DFT results

orthorhombic Te2SO7 (Pmn2_1, orthorhombic) | r2SCAN+rVV10 | switching energy barrier ΔE (upper limit): 155 meV per atom | upper bound on the polar well depth: 155 meV per atom
cubic PbSe(100) on top of trigonal HfS2(0001) | r2SCAN+rVV10 with HSE06 band edges (remark: this method missed its lab check) | conduction band offset (PbSe relative to HfS2): 0.01 eV